First-principles data

amorphous SiO<sub>2</sub> with 4.1 OH/nm², reaction EtOH → OEt* + H* (by O-H scission, opening one of the surface's Si-O bonds; EtOH = ethanol), lateral cell area 1.45 nm², under 10 Pa of gas
functional: transition-state theory on ωB97M-V//r2SCAN+rVV10
remark: r2SCAN+rVV10 missed its lab check on sticking probabilities; a lower path may exist; one patch of a glass that a learned potential made; the product can fall back, so it assumes a further step that takes 1 s; the slab has a lower form; with estimated vibrations
log10 of the net rate per site in s⁻¹ at 150 °C, ignoring competing reactions: -5.2
log10 of the net rate per site in s⁻¹ at 250 °C, ignoring competing reactions: -5.2
log10 of the net rate per site in s⁻¹ at 350 °C, ignoring competing reactions: -6.4
log10 of the net rate per site in s⁻¹ at 450 °C, ignoring competing reactions: -7.3